Computed values

Compound	Space group	System	Theory	Remark	Result
YNi₂TaO₆ (yttrium nickel tantalum oxide)	R3, No. 146	-	HSE06	-	Debye characteristic temperature from elastic data 480.3 K
PbC2O4	C2/c	+0.8% biaxial strain in the (010) plane	rev-vdW-DF2	doubtful	electron effective mass 2.80 mₑ
Hg₂TeS	P1, No. 1	+3.6% uniaxial strain along [100]	GW (G₀W₀@r2SCAN)	-	calculated smallest direct gap 1.548 eV
Rb₃NaAu₂As₂ (rubidium sodium gold arsenide)	Pm, No. 6	-	HSE06	-	mean atomic volume 32 Å³ per atom
PdGeS	Pca2₁, No. 29	+0.75% biaxial strain in the (010) plane	optPBE-vdW	-	optical reflectance for 589 nm light 56.54 %; refractive index at 589 nm 4.276; extinction coefficient at 589 nm 3.394; refractive index at 193 nm 1.401; extinction coefficient at 193 nm 1.518
P₂O₃	P2₁/m, No. 11	-	r2SCAN+D3(BJ)	doubtful	directional harmonic mean hole mass ⟨1/mh*⟩⁻¹ 2.894 mₑ
Rb₂KI₃Br₆	C2/m, No. 12	-	mBEEF	-	calculated smallest direct gap 2.432 eV
ZrNbPd₁₂Sb₂ (zirconium niobium palladium antimonide)	I4/mmm, No. 139	+0.8% uniaxial strain along [100]	HSE06	-	density of states N(E) averaged over approximately EF ± 0.4 eV 0.360 states/eV per atom
ZrS₂O₆	P3̄m1, No. 164	-	LDA	-	ΔEf -2.2 eV atom⁻¹
Mg2ZnBN3	P63/mmc	-2.25% biaxial strain in the (0001) plane, other dimensions held	PBEsol	-	directional harmonic mean hole mass ⟨1/mh*⟩⁻¹ 0.446 mₑ; total energy per atom referenced to zero strain 11.83 meV/atom; mean in-plane stress σ∥ (positive = tensile) -7.196 GPa
L21 VCo₂Si	-	-	r2SCAN	-	ΔEf -0.5 eV atom⁻¹
K4Mg2SnSi	Amm2	-	LAK	-	mean atomic volume 37 Å³ per atom
Mg₂Zn₃Se₃Te₂	R3m, No. 160	at 1 GPa	HSE06	-	calculated smallest direct gap 1.471 eV
Li5PSe	P4/mmm	-	WC	-	electron effective mass 0.47 mₑ
Hf2TeOH2Br2	Pm	-	rev-vdW-DF2	-	ΔEf -1.4 eV atom⁻¹
Mg2Pb2SnSe5	I4/mmm	-	MGGAC	-	directional harmonic mean hole mass ⟨1/mh*⟩⁻¹ 0.142 mₑ
Co₂LiSi (cobalt lithium silicide)	Fm3̄m, No. 225	-	HSEsol	-	calculated VBM–CBM gap 0.0 eV
K₂BaSiSe₄	I4̄2m, No. 121	-	HSE06	-	calculated VBM–CBM gap 3.2 eV
TiNiSi₂ (titanium nickel silicide)	P4/mmm, No. 123	-	AM05	-	mean atomic volume 12 Å³ per atom
Zn₃PbTe₄ (zinc lead telluride)	Pm3̄m, No. 221	-	TM	-	mean atomic volume 25 Å³ per atom
Li₂PbSnS₂Se₂	P2, No. 3	-	TASK	-	calculated smallest direct gap 3.078 eV
Ti₄CrS₄ (titanium chromium sulfide)	I4/m, No. 87	-	r2SCAN	-	crystal density 4.364 g cm⁻³; average distance from each atom to its closest neighbor 2.463 Å; lattice parameter a 9.179 Å; c 3.357 Å; average of the 7 shortest interatomic distances from the Ti site 2.526 Å
C10H22MnN4O16P4	P-1	at 5 GPa	HSEsol	-	total magnetic moment per atom 0.1 μB/atom
GeBi2S2Te2	Pmm2	at 1 GPa	HSE06	-	mean atomic volume 30 Å³ per atom